Compound & Symmetry & System & Functional & Result \\
\hline
MoPtW₂ & P4/mmm, no. 123 & - & DFT (LDA) & D(E) averaged from about 0.2 eV below to about 0.2 eV above E_F 0.751 states/eV per atom; average electron speed at the Fermi level 6.489 10⁵ m/s \\
Sr3CuAg2As3 & R32 & - & r2SCAN+rVV10 & D(E) averaged from about 0.2 eV below to about 0.2 eV above E_F 0.138 states/eV per atom \\
GaTi₂Zn & I4/mmm, no. 139 & - & WC+SOC & D(E) averaged from about 0.2 eV below to about 0.2 eV above E_F 0.905 states/eV per atom; average electron speed at the Fermi level 3.002 10⁵ m/s \\
C₄Ti₄V & I4/m, no. 87 & - & optB88-vdW & D(E) averaged from about 0.2 eV below to about 0.2 eV above E_F 0.572 states/eV per atom \\
CrGaMn₂ & Fm-3m, no. 225 & +2.4% biaxial strain in the (001) plane, other dimensions held & BLYP & D(E) averaged from about 0.2 eV below to about 0.2 eV above E_F 1.042 states/eV per atom; average electron speed at the Fermi level 2.506 10⁵ m/s; spin polarization P close to the Fermi level -39.02 %; largest local magnetic moment (spin contribution) 3.314 Bohr magnetons \\
Co4Ti3Al & Im-3m & on the lattice of Co4Ti3Fe & DFT-PBEsol & D(E) averaged from about 0.2 eV below to about 0.2 eV above E_F 0.886 states/eV per atom; spin polarization P close to the Fermi level 22.72 %; largest local magnetic moment (spin contribution) 0.498 Bohr magnetons \\
Al₃Co₄Ge & P4/mmm, no. 123 & - & DFT-r2SCAN & D(E) averaged from about 0.2 eV below to about 0.2 eV above E_F 0.339 states/eV per atom; spin polarization P close to the Fermi level 55.68 %; largest local magnetic moment (spin contribution) 0.792 Bohr magnetons \\
Ca3ZnAl3Ga2 & P-62m & on the lattice of Ca3ZnAl3Sn2 & TM & D(E) averaged from about 0.2 eV below to about 0.2 eV above E_F 0.478 states/eV per atom \\
AuCoNSr₂ & P4/mmm, no. 123 & - & r2SCAN+SOC & D(E) averaged from about 0.2 eV below to about 0.2 eV above E_F 0.428 states/eV per atom \\
AlAs₃BIn & P3m1, no. 156 & - & DFT-r2SCAN & D(E) averaged from about 0.2 eV below to about 0.2 eV above E_F 0.038 states/eV per atom \\
ZrAg5O3 & P31m & - & DFT-PBEsol & D(E) averaged from about 0.2 eV below to about 0.2 eV above E_F 0.152 states/eV per atom \\
BiCuOTe & P4/nmm, no. 129 & +1.5% uniaxial strain along [100], other dimensions held & v2-sregTM & D(E) averaged from about 0.2 eV below to about 0.2 eV above E_F 0.087 states/eV per atom \\